Computed values

When pyrochlore-type La2Zr2O7 (face: (1 1 1)) is calculated with r2SCAN (remark: with most of the surface rearranged), the {111} Wulff area fraction is 0.0 %.